Calculated properties

Crystal, Symmetry, Functional, Remark, Enthalpy of mixing ΔH_mix from the Cc end members Ga2SeTe2 and Ga2STe2 [meV atom⁻¹]
Ga4SeSTe4, P1, hybrid DFT (HSE06), doubtful: it includes the strain energy of another functional's geometry, 0.509